Calculated properties

Within r²SCAN, a neutral Sn vacancy defect in O3SiSn in No. 148 (30-atom cell) is found to have a mean outward shift of the defect site's first shell of neighbours of 0.092 Å and a largest shift of a host atom of 0.111 Å.

A neutral Ag vacancy (8-fold site) in Mg5Ag4Cu in P4/mmm (40-atom cell) was studied in r²SCAN, where its mean outward shift of the defect site's first shell of neighbours equals -0.073 Å and its largest shift of a host atom equals 0.086 Å.

Within r²SCAN, a neutral Fr vacancy defect in Br5Fr2NbSe in No. 107 (36-atom cell) is found to have a mean outward shift of the defect site's first shell of neighbours of 0.008 Å and a largest shift of a host atom of 0.073 Å.

Within r²SCAN, a neutral Co vacancy in SrCo6S8 in R-3 (30-atom cell) is found to have a mean outward shift of the defect site's first shell of neighbours of 0.037 Å and a largest shift of a host atom of 0.191 Å.

A neutral Hf vacancy defect in Hf2N2TiZr in No. 38 (24-atom cell) was studied in r²SCAN, where its mean outward shift of the defect site's first shell of neighbours equals 0.059 Å and its largest shift of a host atom equals 0.129 Å.

A neutral Pd antisite on the Ge site in Ge2MnPdSr in No. 119 (25-atom cell) was studied in r²SCAN, where its mean outward shift of the defect site's first shell of neighbours equals -0.002 Å and its largest shift of a host atom equals 0.145 Å.

A neutral O vacancy defect in OPrSbZn in No. 129 (32-atom cell) was studied in GGA-PBEsol, where its mean outward shift of the defect site's first shell of neighbours equals 0.116 Å and its largest shift of a host atom equals 0.117 Å.

A neutral Co vacancy defect (site 4 of 4) in Co12NbTa3 in No. 65 (32-atom cell) was studied in GGA-PBEsol, where its mean outward shift of the defect site's first shell of neighbours equals -0.008 Å and its largest shift of a host atom equals 0.081 Å.

A neutral Te vacancy (site 3 of 6) in TiMo3Se2Te6 in P3m1 (36-atom cell) was studied in r2SCAN+rVV10, where its mean outward shift of the defect site's first shell of neighbours equals 0.226 Å and its largest shift of a host atom equals 0.403 Å.

Within r²SCAN, a neutral Cd vacancy defect (next to 1 S and 3 Se) in Cd5SSe4 in No. 82 (30-atom cell) is found to have a mean outward shift of the defect site's first shell of neighbours of -0.135 Å and a largest shift of a host atom of 0.170 Å.

A neutral S vacancy (site 1 of 4) in GeSb4S7 in P-3m1 (36-atom cell) was studied in rev-vdW-DF2, where its mean outward shift of the defect site's first shell of neighbours equals -0.158 Å and its largest shift of a host atom equals 0.334 Å.

Within r²SCAN, a neutral Sn antisite on the As site in AsSb2Sn3 in No. 139 (30-atom cell) is found to have a mean outward shift of the defect site's first shell of neighbours of 0.118 Å and a largest shift of a host atom of 0.170 Å.

Within GGA-PBEsol, a neutral Al antisite on the Mn site in Al8LaMn4 in No. 139 (26-atom cell) (remark: not the ground state) is found to have a mean outward shift of the defect site's first shell of neighbours of 0.071 Å and a largest shift of a host atom of 0.118 Å.

Within HSE, a neutral P vacancy in SrGeP2O8 in C2/c (48-atom cell) is found to have a mean outward shift of the defect site's first shell of neighbours of -0.315 Å and a largest shift of a host atom of 1.511 Å.

Within r²SCAN, a neutral P vacancy (next to 3 B and 1 Ga) in Ga2BP3 in P3m1 (24-atom cell) is found to have a mean outward shift of the defect site's first shell of neighbours of 0.698 Å and a largest shift of a host atom of 0.954 Å.

A neutral Y vacancy (next to 3 As, 1 Ge and 2 S) in Y8GeAs4S3 in R-3m (32-atom cell) was studied in r²SCAN, where its mean outward shift of the defect site's first shell of neighbours equals 0.013 Å and its largest shift of a host atom equals 0.097 Å.